Q: What does DFT (PBEsol) give for Ca and Ti co-doped wurtzite AlN (8.33% and 8.33% of cation sites, respectively) ((0001) film at 0% biaxial strain, one quasi-random Al40Ca4Ti4N48 cell, single domain) (remark: the same calculation in r2SCAN+rVV10 missed its lab check)?
A: The out-of-plane d33,f of a substrate-clamped film is 6.57 pm/V.

Task: estimate the r2SCAN meta-GGA result for yttrium-doped wurtzite Al0.75Sc0.25N (16.7% of cation sites) ((0001) film at -3% biaxial strain, one quasi-random Al28Sc12Y8N48 cell, single domain) (remark: the same calculation in r2SCAN+rVV10 missed its lab check).
Answer: out-of-plane d33,f of a substrate-clamped film 6.63 pm/V

Q: What does r2SCAN+rVV10 give for the polar Pca2₁ phase of ZrO2 with 12.5 cat.% Ga and F on 6.25% of anion sites (stress-free, one quasi-random Zr28Ga4O60F4 cell, single domain, axis 1 the long one and 3 along the polarization as counted from fluorite) (remark: not checked against measurements; functionals disagree widely)?
A: The effective piezoelectric coefficient d33,f of a clamped film along c is -4.12 pm/V.

Q: What does r2SCAN meta-GGA give for boron-doped wurtzite GaN (8.33% of cation sites) ((0001) film at -3% biaxial strain, one quasi-random Ga44B4N48 cell, single domain) (remark: the same calculation in r2SCAN+rVV10 missed its lab check; functionals disagree widely)?
A: The out-of-plane d33,f of a substrate-clamped film is -0.18 pm/V.

Q: What does r2SCAN+rVV10 give for polar o-Hf0.5Zr0.5O2 with 3.12% of the cations replaced by Zn and 1.56% of the O sites left vacant as compensation ((001) film at -2% biaxial strain, one quasi-random Zr16Hf15ZnO63 cell, single domain, axis 1 the long one and 3 along the polarization as counted from fluorite) (remark: not checked against measurements)?
A: The out-of-plane d33,f of a substrate-clamped film is -1.85 pm/V.

Task: estimate the DFT (PBEsol) result for polar orthorhombic (Pca21) HfO2 with Ti on 12.5% of the cation sites ((001) film at 0% biaxial strain, one quasi-random Hf28Ti4O64 cell, single domain, axis 1 the long one and 3 along the polarization as counted from fluorite) (remark: not checked against measurements).
Answer: out-of-plane d33,f of a substrate-clamped film -5.03 pm/V

Q: What does DFT-LDA give for Ti-alloyed polar Pca2₁ ZrO2 with Ti on 6.25% of cation sites ((111) film at -2% biaxial strain, one quasi-random Zr30Ti2O64 cell, single domain, axis 1 the long one and 3 along the polarization as counted from fluorite) (remark: not checked against measurements)?
A: The out-of-plane d33,f of a substrate-clamped film is -2.54 pm/V.

Q: What does DFT (PBEsol) give for polar orthorhombic (Pca21) Hf0.5Zr0.5O2 with Gd on 12.5% of the cation sites and compensating vacancies on 3.12% of the O sites ((111) film at -2% biaxial strain, one quasi-random Hf14Zr14Gd4O62 cell, single domain, axis 1 the long one and 3 along the polarization as counted from fluorite) (remark: not checked against measurements)?
A: The out-of-plane d33,f of a substrate-clamped film is -2.67 pm/V.

Q: What does r2SCAN meta-GGA give for wurtzite-structure Al0.75Sc0.25N with 6.25% cation-site occupancy by zirconium and 2.08% charge-compensating metal-site vacancies ((0001) film at +3% biaxial strain, one quasi-random Al32Sc12Zr3N48 cell, single domain) (remark: the same calculation in r2SCAN+rVV10 missed its lab check; functionals disagree widely)?
A: The out-of-plane d33,f of a substrate-clamped film is 25.95 pm/V.

Q: What does DFT-LDA give for polar o-ZrO2 with 6.25% of the cations replaced by Gd and 1.56% of the O sites left vacant as compensation ((001) film at -2% biaxial strain, one quasi-random Zr30Gd2O63 cell, single domain, axis 1 the long one and 3 along the polarization as counted from fluorite) (remark: not checked against measurements; the polar phase is strongly distorted; functionals disagree widely)?
A: The out-of-plane d33,f of a substrate-clamped film is 5.17 pm/V.

Task: estimate the DFT (PBEsol) result for wurtzite Al0.75Sc0.25N with Ga on 16.7% of the cation sites ((0001) film at 0% biaxial strain, one quasi-random Al28Sc12Ga8N48 cell, single domain) (remark: the same calculation in r2SCAN+rVV10 missed its lab check).
Answer: out-of-plane d33,f of a substrate-clamped film 8.73 pm/V

Q: What does r2SCAN+rVV10 give for polar o-HfO2 with 3.12% of the cations replaced by Mg and 1.56% of the O sites left vacant as compensation ((001) film at +1% biaxial strain, one quasi-random Hf31MgO63 cell, single domain, axis 1 the long one and 3 along the polarization as counted from fluorite) (remark: not checked against measurements)?
A: The out-of-plane d33,f of a substrate-clamped film is -4.08 pm/V.

Q: What does r2SCAN+rVV10 give for wurtzite AlN with Mg on 16.7% of the cation sites and Ta on 8.33% of the cation sites ((0001) film at 0% biaxial strain, one quasi-random Al36Mg8Ta4N48 cell, single domain) (remark: this method missed its lab check)?
A: The out-of-plane d33,f of a substrate-clamped film is 6.38 pm/V.

Q: What does HSE06 hybrid DFT give for wurtzite AlN with Sc on 45.8% of the cation sites (stress-free, one quasi-random Al26Sc22N48 cell, single domain) (remark: functionals disagree widely)?
A: The effective piezoelectric coefficient d33,f of a clamped film along c is 23.43 pm/V.

Q: What does r2SCAN meta-GGA give for Ge-alloyed polar Pca2₁ Hf0.5Zr0.5O2 with Ge on 6.25% of cation sites ((001) film at -2% biaxial strain, one quasi-random Hf15Zr15Ge2O64 cell, single domain, axis 1 the long one and 3 along the polarization as counted from fluorite) (remark: not checked against measurements)?
A: The out-of-plane d33,f of a substrate-clamped film is -2.49 pm/V.

Task: estimate the r2SCAN meta-GGA result for Ce-alloyed polar Pca2₁ ZrO2 with Ce on 6.25% of cation sites ((001) film at -2% biaxial strain, one quasi-random Zr30Ce2O64 cell, single domain, axis 1 the long one and 3 along the polarization as counted from fluorite) (remark: not checked against measurements).
Answer: out-of-plane d33,f of a substrate-clamped film -2.15 pm/V

Task: estimate the DFT-LDA result for polar o-Hf0.5Zr0.5O2 with 3.12% of the cations replaced by Sr and 1.56% of the O sites left vacant as compensation ((111) film at +1% biaxial strain, one quasi-random Zr16Hf15SrO63 cell, single domain, axis 1 the long one and 3 along the polarization as counted from fluorite) (remark: not checked against measurements).
Answer: out-of-plane d33,f of a substrate-clamped film -1.40 pm/V

Q: What does r2SCAN meta-GGA give for wurtzite AlN with Zr on 6.25% of the cation sites and compensating vacancies on 2.08% of the cation sites ((0001) film at 0% biaxial strain, one quasi-random Al44Zr3N48 cell, single domain) (remark: the same calculation in r2SCAN+rVV10 missed its lab check)?
A: The out-of-plane d33,f of a substrate-clamped film is 6.47 pm/V.

Task: estimate the DFT (PBEsol) result for Zn and Hf co-doped wurtzite AlN (8.33% and 8.33% of cation sites, respectively) ((0001) film at +2% biaxial strain, one quasi-random Al40Zn4Hf4N48 cell, single domain) (remark: the same calculation in r2SCAN+rVV10 missed its lab check).
Answer: out-of-plane d33,f of a substrate-clamped film 9.75 pm/V

Task: estimate the r2SCAN+rVV10 result for wurtzite AlN with B on 16.7% of the cation sites ((0001) film at +3% biaxial strain, one quasi-random Al40B8N48 cell, single domain) (remark: this method missed its lab check).
Answer: out-of-plane d33,f of a substrate-clamped film 6.80 pm/V

Q: What does DFT (PBEsol) give for polar o-HfO2 with 6.25% of the cations replaced by Gd and 1.56% of the O sites left vacant as compensation ((111) film at +3% biaxial strain, one quasi-random Hf30Gd2O63 cell, single domain, axis 1 the long one and 3 along the polarization as counted from fluorite) (remark: not checked against measurements; functionals disagree widely)?
A: The out-of-plane d33,f of a substrate-clamped film is 1.00 pm/V.

Q: What does DFT (PBEsol) give for wurtzite GaN with Sc on 25% of the cation sites ((0001) film at +1% biaxial strain, one quasi-random Ga36Sc12N48 cell, single domain) (remark: the same calculation in r2SCAN+rVV10 missed its lab check)?
A: The out-of-plane d33,f of a substrate-clamped film is 7.55 pm/V.

Task: estimate the DFT-LDA result for polar o-Hf0.5Zr0.5O2 with 6.25% of the cations replaced by Sc and 1.56% of the O sites left vacant as compensation ((111) film at -1% biaxial strain, one quasi-random Hf15Zr15Sc2O63 cell, single domain, axis 1 the long one and 3 along the polarization as counted from fluorite) (remark: not checked against measurements).
Answer: out-of-plane d33,f of a substrate-clamped film -1.76 pm/V

Q: What does DFT (PBEsol) give for polar orthorhombic Hf0.5Zr0.5O2 (space group Pca2₁) ((111) film at +3% biaxial strain, one quasi-random Hf16Zr16O64 cell, single domain, axis 1 the long one and 3 along the polarization as counted from fluorite) (remark: not checked against measurements)?
A: The out-of-plane d33,f of a substrate-clamped film is 0.02 pm/V.

Task: estimate the DFT-LDA result for La-doped ferroelectric orthorhombic HfO2 (Pca2_1) with 12.5% of the cations substituted, the dopants clustered on neighboring sites and charge-compensating vacancies on 3.12% of the O sites (stress-free, Hf28La4O62 cell, single domain, axis 1 the long one and 3 along the polarization as counted from fluorite) (remark: not checked against measurements; the polar phase is strongly distorted; functionals disagree widely).
Answer: effective piezoelectric coefficient d33,f of a clamped film along c -2.09 pm/V

Q: What does r2SCAN meta-GGA give for Ti-alloyed polar Pca2₁ ZrO2 with Ti on 12.5% of cation sites ((001) film at 0% biaxial strain, one quasi-random Zr28Ti4O64 cell, single domain, axis 1 the long one and 3 along the polarization as counted from fluorite) (remark: not checked against measurements)?
A: The out-of-plane d33,f of a substrate-clamped film is -6.45 pm/V.

Q: What does DFT-LDA give for calcium-doped wurtzite ZnO (41.7% of cation sites) (stress-free, one quasi-random Zn28Ca20O48 cell, single domain) (remark: the same calculation in r2SCAN+rVV10 missed its lab check)?
A: The effective piezoelectric coefficient d33,f of a clamped film along c is 25.52 pm/V.

Task: estimate the DFT-LDA result for boron-doped wurtzite AlN (8.33% of cation sites) ((0001) film at -3% biaxial strain, one quasi-random Al44B4N48 cell, single domain) (remark: the same calculation in r2SCAN+rVV10 missed its lab check).
Answer: out-of-plane d33,f of a substrate-clamped film 2.03 pm/V

Task: estimate the DFT-LDA result for gadolinium-doped wurtzite AlN (8.33% of cation sites) ((0001) film at -3% biaxial strain, one quasi-random Al44Gd4N48 cell, single domain) (remark: the same calculation in r2SCAN+rVV10 missed its lab check).
Answer: out-of-plane d33,f of a substrate-clamped film 2.93 pm/V

Q: What does r2SCAN+rVV10 give for gadolinium-doped wurtzite GaN (33.3% of cation sites) ((0001) film at -3% biaxial strain, one quasi-random Ga32Gd16N48 cell, single domain) (remark: this method missed its lab check)?
A: The out-of-plane d33,f of a substrate-clamped film is 2.52 pm/V.

Task: estimate the DFT-LDA result for boron-doped wurtzite Al0.67Sc0.33N (8.33% of cation sites) ((0001) film at +2% biaxial strain, one quasi-random Al28Sc16B4N48 cell, single domain) (remark: the same calculation in r2SCAN+rVV10 missed its lab check).
Answer: out-of-plane d33,f of a substrate-clamped film 25.55 pm/V

Task: estimate the r2SCAN+rVV10 result for wurtzite Al0.67Sc0.33N with La on 8.33% of the cation sites ((0001) film at -1% biaxial strain, one quasi-random Al28Sc16La4N48 cell, single domain) (remark: this method missed its lab check).
Answer: out-of-plane d33,f of a substrate-clamped film 9.50 pm/V